Compound, Space group, Functional, Result
Bi3AsS3, P21/m, r2SCAN+rVV10, net spin moment 0.00 μB per atom
BaAl12O19, P63mc, DFT-r2SCAN, average sound velocity v_m 6.07 km/s; maximum speed of sound in any direction 10.19 km/s; slowest speed of sound in any crystal direction 5.11 km/s; polycrystalline acoustic impedance 39.9 MRayl; amorphous limit of the lattice thermal conductivity at 300 K from the Cahill model 1.67 W m⁻¹ K⁻¹
Sc3ZrN4, Pm-3m, DFT-r2SCAN, mass density 5.09 g/cm³; decomposition energy (negative if stable) -5 meV atom⁻¹; cohesive energy 6.78 eV/atom; electronic density of states at the Fermi level N(E_F) 0.13 per eV per atom
AlGeTe, R-3m, DFT-r2SCAN, mass density 4.32 g/cm³; decomposition energy (negative if stable) -37 meV atom⁻¹; cohesive energy 3.60 eV/atom
Fe6Ga2B, Fm-3m, DFT-r2SCAN, average volume per atom 11.8 A^3/atom
Hf2Nb2C3, R-3m, DFT-r2SCAN, mass density 10.41 g/cm³; decomposition energy (negative if stable) 9 meV atom⁻¹; cohesive energy 7.78 eV/atom; electronic density of states at the Fermi level N(E_F) 0.24 per eV per atom
BaSr2Nb2O8, R-3m, DFT-HSE06, computed lowest direct bandgap 6.00 eV; mass density 4.94 g/cm³; decomposition energy (negative if stable) 41 meV atom⁻¹
MgBe2Te3, Cmc21, DFT-HSE06, average volume per atom 25.6 A^3/atom